First-principles data

## LaN$_3$Zn$_3$ (P6$_3$/mmc), temperature: 300 K
r2SCAN results
κ$_{lat}$ (a axis): 3.0 W/m·K
lattice thermal conductivity along the b axis: 3.0 W/m·K
lattice part of the thermal conductivity along c: 3.5 W/m·K